First-principles data

At the ωB97M-V/SMD//B3LYP-D4 level, the second transition state in the aqueous cleavage of the Si-O bond of Si(OH)3-OSiH3 (a cluster model of SiO2) by water (helped by H2SO4) (3 further explicit waters, etchant at 1 mol/L, its parts already together, associative path; at this point: H transfer) shows a Si-O Wiberg bond order (bond to the leaving group) of 0.39, an intrinsic atomic orbital charge on the central Si of 1.89 e and an intrinsic atomic orbital charge on the leaving O of -0.85 e.
At the ωB97M-V//PBE0-D3(BJ) level, the gas-phase reaction SbH2(vinyl) → SbH + C2H4 (remark: not checked against measurements) shows a reaction enthalpy at 298 K of 66.3 kJ/mol, a Gibbs energy of reaction at 298 K and 1 bar of 29 kJ/mol, a Gibbs energy of reaction at 500 K and 1 bar of 3 kJ/mol and a Gibbs energy of reaction at 700 K and 1 bar of -22 kJ/mol.
At the transition-state theory on rev-vdW-DF2//r2SCAN+rVV10 level, Mo(CO)6 adsorbed on a full inhibitor layer of CF3COOH (bound by CF3COOH → C2OF3* + O* + ½ H2; 3.9 per nm²), less one molecule per cell, on clean Mo(110) surface (1.54 nm² cell, gas at 10 Pa) (remark: not checked against measurements; with estimated vibrations) shows a log10 of the equilibrium fractional coverage by the intact molecule, ignoring reactions (250 °C) of -7.7.
According to PBEsol on rescaled RPBE geometries, interstitial F in Co (Fm-3m) (ferromagnetic, under 1 bar each of HF and H2, if no compound forms) (remark: not checked against measurements) has a log10 of the solubility in F atoms per host atom (100 °C) of -62.0, a log10 of the solubility in F atoms per host atom (400 °C) of -36.3 and a log10 of the solubility in F atoms per host atom (800 °C) of -24.3.
According to HSE06, the Al_Zr defect in baddeleyite (zirconium dioxide) (charge -1) has a distance from Al to O (the 7th nearest O) of 2.81 Å and a stretching force constant between Al and O (the 7th nearest O) of -1.7 eV/Å².
According to DD-r2SCAN, a Be_Al-Vac_Al pair in wurtzite aluminum nitride (P63mc) (net spin 1 μB at charge +1 and 0 μB at charge 0, in a metastable form at charge +1) (remark: the same atoms are lower as another defect; may be a broken-symmetry spin state; the spin is unsure; such values missed their lab check) has a relaxation energy (charge +1, from the geometry of charge 0) of 1.15 eV, a Huang Rhys factor (charge +1, from the geometry of charge 0) of 21, an effective phonon energy (charge +1, along the +1/0 configuration coordinate) of 48 meV, a relaxation energy (charge 0, from the geometry of charge +1) of 1.15 eV, a Huang Rhys factor (charge 0, from the geometry of charge +1) of 17 and an effective phonon energy (charge 0, along the +1/0 configuration coordinate) of 64 meV.
According to PBEsol (partly with r2SCAN force constants) + T-matrix and Boltzmann transport, the Au_C defect in carbon (Fd-3m) (charge -1, 2 unpaired electrons, no free-carrier scattering, 1e20 defects/cm³) (remark: the same calculation in r2SCAN missed its lab check on dopants that give free carriers; leaves out scattering by the defect's spin or reorientation; rough, as its spin state depends on the k-points) has a lattice thermal conductivity at 200 K of 233 W/(m K), a lattice thermal conductivity at 400 K of 308 W/(m K) and a lattice thermal conductivity at 600 K of 311 W/(m K).
At the DLPNO-CCSD(T)/CBS//B3LYP-D4 plus ωB97M-V/SMD solvation level, the aqueous cleavage of the Si-Si bond of SiH(OH)-SiH2 in the ring SiH(OH)(SiH2)3 (a cluster model of amorphous silicon) by F⁻ (3 further explicit waters, etchant at 1 mol/L, associative path) (remark: this method missed its lab check; in ωB97M-V/SMD it lies below a neighboring minimum, so is no barrier from that side) shows a Gibbs energy of the second transition state relative to the separated reactants (Si-Si breaks, 25 °C) of 23.1 kJ/mol.